Computed values

We ran r2SCAN on Na2Ti2Sb2O in I4/mmm and found that its intraband plasma frequency is 0.64 eV, its Fermi velocity v_F (rms) is 2.70 ×10⁵ m/s, its product of resistivity and mean free path is 379 ×10⁻¹⁶ Ω m², its lowest Drude plasma frequency is 0.20 eV, its highest plasma frequency ω_p in any direction is 0.77 eV and its product of resistivity and electron mean free path along the most favourable axis is 271 ×10⁻¹⁶ Ω m².
We ran r2SCAN on rhombohedral NiPd5 in #155 and found that its intraband plasma frequency is 4.75 eV, its Fermi velocity v_F (rms) is 3.44 ×10⁵ m/s, its product of resistivity and mean free path is 10.1 ×10⁻¹⁶ Ω m², its lowest Drude plasma frequency is 4.46 eV, its highest plasma frequency ω_p in any direction is 4.88 eV and its product of resistivity and electron mean free path along the most favourable axis is 9.63 ×10⁻¹⁶ Ω m².
We ran r2SCAN on orthorhombic La4ZnN2 in #63 and found that its intraband plasma frequency is 1.64 eV, its Fermi velocity v_F (rms) is 1.95 ×10⁵ m/s, its product of resistivity and mean free path is 38.2 ×10⁻¹⁶ Ω m², its lowest Drude plasma frequency is 1.11 eV, its highest plasma frequency ω_p in any direction is 1.87 eV and its product of resistivity and electron mean free path along the most favourable axis is 30.1 ×10⁻¹⁶ Ω m².
We ran r2SCAN+rVV10 on orthorhombic LaScC in #59 and found that its intraband plasma frequency is 1.53 eV, its Fermi velocity v_F (rms) is 1.72 ×10⁵ m/s, its product of resistivity and mean free path is 39.6 ×10⁻¹⁶ Ω m², its lowest Drude plasma frequency is 1.00 eV, its highest plasma frequency ω_p in any direction is 1.87 eV and its product of resistivity and electron mean free path along the most favourable axis is 27.8 ×10⁻¹⁶ Ω m².
We ran r2SCAN on monoclinic La2RuSi2 in #12 and found that its intraband plasma frequency is 1.56 eV, its Fermi velocity v_F (rms) is 2.13 ×10⁵ m/s, its product of resistivity and mean free path is 46.3 ×10⁻¹⁶ Ω m², its lowest Drude plasma frequency is 1.40 eV, its highest plasma frequency ω_p in any direction is 1.68 eV and its product of resistivity and electron mean free path along the most favourable axis is 42.0 ×10⁻¹⁶ Ω m².
We ran r2SCAN on orthorhombic Mn2ZnGa in #59 and found that its intraband plasma frequency is 3.28 eV, its Fermi velocity v_F (rms) is 3.23 ×10⁵ m/s, its product of resistivity and mean free path is 17.4 ×10⁻¹⁶ Ω m², its lowest Drude plasma frequency is 2.64 eV, its highest plasma frequency ω_p in any direction is 4.25 eV and its product of resistivity and electron mean free path along the most favourable axis is 10.8 ×10⁻¹⁶ Ω m².
We ran r2SCAN+rVV10 on hexagonal LaO in #176 and found that its intraband plasma frequency is 1.16 eV, its Fermi velocity v_F (rms) is 1.93 ×10⁵ m/s, its product of resistivity and mean free path is 72.5 ×10⁻¹⁶ Ω m², its lowest Drude plasma frequency is 0.93 eV, its highest plasma frequency ω_p in any direction is 1.52 eV and its product of resistivity and electron mean free path along the most favourable axis is 41.8 ×10⁻¹⁶ Ω m².
We ran r2SCAN+rVV10 on rhombohedral Ba8PtS3I4 in #166 and found that its intraband plasma frequency is 1.26 eV, its Fermi velocity v_F (rms) is 2.26 ×10⁵ m/s, its product of resistivity and mean free path is 77.7 ×10⁻¹⁶ Ω m², its lowest Drude plasma frequency is 0.78 eV, its highest plasma frequency ω_p in any direction is 1.44 eV and its product of resistivity and electron mean free path along the most favourable axis is 60.1 ×10⁻¹⁶ Ω m².
When monoclinic Zr2CuSi in #11 is calculated with r2SCAN, the intraband plasma frequency is 2.69 eV, the Fermi velocity v_F (rms) is 2.98 ×10⁵ m/s, the product of resistivity and mean free path is 21.6 ×10⁻¹⁶ Ω m², the lowest Drude plasma frequency is 1.74 eV, the highest plasma frequency ω_p in any direction is 3.87 eV and the product of resistivity and electron mean free path along the most favourable axis is 11.1 ×10⁻¹⁶ Ω m².
When tetragonal YMgSb2 in #129 is calculated with r2SCAN+rVV10, the intraband plasma frequency is 3.29 eV, the Fermi velocity v_F (rms) is 6.25 ×10⁵ m/s, the product of resistivity and mean free path is 33.6 ×10⁻¹⁶ Ω m², the lowest Drude plasma frequency is 1.44 eV, the highest plasma frequency ω_p in any direction is 3.90 eV and the product of resistivity and electron mean free path along the most favourable axis is 24.3 ×10⁻¹⁶ Ω m².
We ran r2SCAN on tetragonal FeNiRh4In2 in #123 and found that its intraband plasma frequency is 4.05 eV, its Fermi velocity v_F (rms) is 6.18 ×10⁵ m/s, its product of resistivity and mean free path is 25.5 ×10⁻¹⁶ Ω m², its lowest Drude plasma frequency is 3.95 eV, its highest plasma frequency ω_p in any direction is 4.10 eV and its product of resistivity and electron mean free path along the most favourable axis is 23.6 ×10⁻¹⁶ Ω m².
When tetragonal Ce2VCdAs2O2 in #115 is calculated with r2SCAN, the intraband plasma frequency is 1.18 eV, the Fermi velocity v_F (rms) is 1.49 ×10⁵ m/s, the product of resistivity and mean free path is 59.2 ×10⁻¹⁶ Ω m², the lowest Drude plasma frequency is 0.51 eV, the highest plasma frequency ω_p in any direction is 1.40 eV and the product of resistivity and electron mean free path along the most favourable axis is 44.6 ×10⁻¹⁶ Ω m².